First-principles data

| compound | symmetry | system | theory | remark | result | experimental value |
|---|---|---|---|---|---|---|
| LaAcRb2Se4 | P2/m | - | DSH | - | theoretical band gap 3.94 eV | - |
| antimony sulfide (Sb2S3) | P2_1/c | (010) plane strained biaxially by +0.8% | r²SCAN+D3(BJ) | - | theoretical band gap 1.85 eV | unstrained Sb2S3 (Pnma): band gap 1.7 eV (0 K) |
| Al3MgSr2 | Cm | - | r²SCAN+SOC | - | density of electronic states g(E) within roughly 0.4 eV on either side of the Fermi level 0.425 states/eV per atom | - |
| Ga4TeSeS2 | Cm | -1% biaxial strain in the (100) plane | PET-OMAD-S+D3(BJ) (machine-learned potential) | without LO-TO splitting | highest phonon wavenumber at q = 0 (without LO–TO splitting) 344 cm^-1 | - |